When bis(cyclopentadienyl)ruthenium adsorbed on a full inhibitor layer of acetic acid (bound by AcOH + NH2* → C2H3O2* + NH3; 4.3 per nm²), less one molecule per cell, on a-Si$_3$N$_4$ slab terminated by NH$_2$ (4.3 nm⁻²) and NH (4.3 nm⁻²) (10 Pa gas pressure, 1.16 nm² cell) is calculated with transition-state theory on r2SCAN+rVV10 (remark: not checked against measurements; one patch of a glass that a learned potential made; the slab has a lower form; with estimated vibrations), the log₁₀ of the equilibrium fractional surface coverage of the undissociated molecule at 250 °C, reactions excluded is -5.0. When dangling bond on a silicon atom with two Si and one O nearest neighbors, in the vicinity of the interface of the Si(001)/SiO$_2$/HfO$_2$ stack (0.6 Å into the Si from interface 1, the upper (001) face of Si against SiO2, total charge 0, reaction: Si-H + HCl → Si-Cl + H2) is calculated with RPBE (remark: one path at one site in one model; not checked against measurements), the E$_{IS}$ − [E(neutral passivated site) + E(HCl, gas)] is -0.08 eV, the ΔE$_{TS}$ relative to a lone neutral passivated DB and HCl gas is 2.70 eV and the ΔE of reaction, isolated reactants to isolated products is 0.02 eV. We ran CCSD(T)//PBE0-D3(BJ) on the gas-phase reaction SbH2Br → SbH + HBr (remark: not checked against measurements; the products need a change of spin) and found that its one-step enthalpic barrier at 298 K is 213.1 kJ/mol. We ran DFT-r2SCAN on antipolar o-ZrO$_2$ (Pbca) with Ti substituted at 37.5% of the cation sites (unstressed, disorder represented by a single Zr$_{20}$Ti$_{12}$O$_{64}$ quasirandom cell) (remark: not checked against measurements) and found that its energy above the monoclinic phase is 85.1 meV per formula unit. When an O vacancy defect (VO) in HfZrO$_4$ in Pc (polar orthorhombic phase, Hf and Zr in alternate (001) planes, charge -1, spin 1/2, on the O site with 2 Hf and 2 Zr at a mean 2.19 Å, about C1 symmetry, nucleus: Zr with 6 O at 2.10 to 2.42 Å, with the most spin) is calculated with r2SCAN on HSE06 geometries (remark: not checked against measurements; the sign means little, as η is near 1), the ⁹¹Zr quadrupole coupling constant C$_Q$ is -16.9 MHz. When interstitial F in amorphous Ga-Zn-O with an Ga/Zn atomic ratio of 1/1 (site of a twofold-coordinated fluoride anion at charge -1, F–Ga and F–Zn distances of 1.87 and 2.15 Å respectively, Fermi energy at the conduction band edge, with respect to ½F$_2$) is calculated with DFT-HSE06 (remark: a learned potential made the glass; not checked against measurements; one site in one model), the ΔE$_f$ (charge -1) is -4.02 eV. When Si_ad on Si/Zr-terminated ZrSi(001) (CrB type) (without surface reconstruction) is calculated with DFT-PBEsol (remark: the same calculation in r2SCAN missed its lab check on pure metals' adatoms; this ideal face wouldn't be stable in equilibrium), the migration energy along [100] is 1.16 eV and the migration energy barrier transverse to [100] is 2.20 eV. When Sc-substituted Ir(111) (one host atom replaced in the top layer) is calculated with r2SCAN+rVV10 on rescaled rev-vdW-DF2 geometries (remark: the same calculation in rev-vdW-DF2 missed its lab check on pure metals), the substitutional energy of Sc at the Ir site (μ_Sc and μ_Ir from the pure solids) is -2.99 eV and the energy change on moving the impurity to this site from an equivalent site 4.4 Å below the surface is -0.75 eV. When the gas-phase reaction BHI2 → BHI + I is calculated with r2SCAN+rVV10//PBE0-D3(BJ) (remark: not checked against measurements), the reaction enthalpy at 298 K is 330.6 kJ/mol. We ran ωB97X-D3(BJ) on gaseous Ti(cyclo[NSiH2NHSiH2])(N(CH3)2)3 and found that its electric dipole moment is 1.00 D. When MoNi3 in Pmmn (with the a axis shorter than b) is calculated with PBEsol + Boltzmann transport (remark: the same calculation in r2SCAN missed its lab check), the phonon-limited electron mean free path at 295 K along the a axis, calculated as ρλ divided by the phonon-limited resistivity is 4.38 nm, the electron mean free path λ along b at 295 K, from the ρλ product and the phonon-limited resistivity is 4.97 nm, the c-axis electron mean free path at 295 K, ρλ/ρ$_{ph}$ is 4.75 nm, the current-weighted electron MFP along a at 295 K is 5.22 nm, the current-weighted average electronic mean free path in the b direction at 295 K is 5.37 nm and the current-weighted average electronic mean free path in the c direction at 295 K is 5.93 nm. When solid Ti(C5H4SiMe3)(C7H7) (C5H4SiMe3 has SMILES C[Si](C)(C)c1cc[cH-]c1, C7H7 has SMILES C1=CC=C[CH-]C=C1) (molecular crystal, space group P21/c, 4 formula units per primitive cell, hypothetical packing copied from the Zr analogue) is calculated with r2SCAN-D4//rev-vdW-DF2 (remark: the same calculation in rev-vdW-DF2 missed its lab check on differences between like compounds; melting and decomposition are ignored; this method overstates metal-organics' vapor pressures, on average over tenfold), the log10 vapour pressure (Pa) at 25 °C is 0.2, the log10 vapour pressure (Pa) at 75 °C is 2.5, the log10 vapour pressure (Pa) at 125 °C is 4.2, the log10 vapour pressure (Pa) at 175 °C is 5.6 and the T$_{sub}$(P$_{vap}$ = 1 Torr) is 339 K. When a Zn vacancy defect (VZn) in InGaZnO$_4$ in P2/m (Ga and Zn ordered in rows, charge +1, spin 1/2, about C1 symmetry, nucleus: O with 1 O at 1.32 Å and 1 In at 2.37 Å, part of the defect and with the most spin) is calculated with DFT-HSE06 (remark: the state is in doubt), the ¹⁷O A-tensor eigenvalue of smallest magnitude is 43.3 MHz, the ¹⁷O A-tensor eigenvalue of intermediate magnitude is 45.7 MHz, the principal component of A(¹⁷O) with the largest absolute value is -254 MHz and the core spin-polarisation contribution to A$_{iso}$(¹⁷O) is 82.2 MHz. We ran DFT-r2SCAN on a Ta interstitial (Ta$_\text{i}$) in c-BN and found that its nearest-neighbor Ta-N distance (charge state +3) is 1.84 Å, its nearest-neighbor Ta-N distance (charge state +2) is 1.83 Å, its nearest-neighbor Ta-N distance (charge state +1) is 1.85 Å and its nearest-neighbor Ta-B distance (charge state -1) is 1.90 Å. We ran scalar-relativistic r2SCAN on an isolated neutral P–Lu atom pair (best candidate found for the electronic ground state) and found that its highest occupied orbital eigenvalue ε$_H$ at 1.2 Å is -3.21 eV, its highest occupied orbital eigenvalue ε$_H$ at 1.3 Å is -4.00 eV, its highest occupied orbital eigenvalue ε$_H$ at 1.4 Å is -4.06 eV, its highest occupied orbital eigenvalue ε$_H$ at 1.5 Å is -4.18 eV, its highest occupied orbital eigenvalue ε$_H$ at 1.6 Å is -4.16 eV and its highest occupied orbital eigenvalue ε$_H$ at 1.8 Å is -4.34 eV. We ran DFT-r2SCAN on an O atom (bonded to 3 Ga; 3.82 Å from the defect) at interstitial H (charge +1; as a hydroxyl; nearest metals Ga at 2.4 Å, Ga at 2.5 Å, Ga at 2.6 Å, Ga at 2.6 Å and Ga at 2.7 Å) in amorphous Ga2O3 (remark: such values missed their lab check; a learned potential made the glass) and found that its nuclear quadrupole coupling constant C_Q of ¹⁷O is 5.24 MHz and its EFG asymmetry parameter η is 0.03.